{"compound": "the reaction Rh(EtCp)(chd)* → Rh(cyclo[CH2CHCHCHCHCH])(EtCp)* + H* on Rh(111) precovered with 1.3 (EtCp) per nm²", "system": "1.57 nm² cell, chd: 1,3-cyclohexadiene", "method": "harmonic transition-state theory on r²SCAN+rVV10//rev-vdW-DF2", "remark": "the same calculation in rev-vdW-DF2 missed its lab check on clean surfaces' barriers; any barrier to entering the layer is left out; the slab's lower magnetic state isn't used; may be too fast, as any rise to the separated fragments isn't counted", "log10(sr) at 300 °C, with sr the reactive sticking coefficient without blocking by the layer": 0.0}
{"compound": "*MoI4 → *MoI3 + *I on NH*-precovered Mo(110), 10.7 NH* nm⁻²", "system": "1.12 nm² cell", "method": "harmonic transition-state theory on RPBE//rev-vdW-DF2", "remark": "the barrier may be far too high, as the path may not begin at the reactant's lowest pose; the layer rearranges into a higher form than its reference, and a lower one may exist; may be too fast, as any rise to the separated fragments isn't counted", "log10(sr) at 300 °C, with sr the reactive sticking coefficient without blocking by the layer": -6.8}
{"compound": "reaction Ru(EtCp)2* → Ru(EtCp)* + (EtCp)* on Ru(0001) precovered with 3.8 CO per nm²", "system": "1.59 nm² cell", "method": "harmonic transition-state theory on rev-vdW-DF2", "remark": "this method missed its lab check on clean surfaces' barriers; any barrier to entering the layer is left out; the saddle is mainly another motion than the bond's breaking; may be too fast, as any rise to the separated fragments isn't counted", "log10(sr) at 300 °C, with sr the reactive sticking coefficient without blocking by the layer": -0.6}
{"compound": "reaction Ir(C2H4)2(acac)* → Ir(C2H4)2* + acac* on Ir(211) precovered with 7.7 O per nm²", "system": "1.82 nm² cell, acac: acetylacetonate", "method": "harmonic transition-state theory on RPBE//rev-vdW-DF2", "remark": "the barrier may be too high, as the path starts above the reactants' lowest state; only an estimate, as no saddle converged; may be too fast, as any rise to the separated fragments isn't counted", "log10(sr) at 300 °C, with sr the reactive sticking coefficient without blocking by the layer": -31.8}